- bare RuAl(110) surface, surface Al atom (bonded to 6 Ru and 4 Al, and to Al of the adsorbate; 0.1 Å below the adsorbate-free surface's top heavy atom) beside intact adsorbed AlEt3, coverage 1.00 per nm²: r2SCAN on r2SCAN+rVV10 geometries Bader charge of Al (ground state) 1.78 e, Bader charge of Al (with the core hole, counting its charge) 0.17 e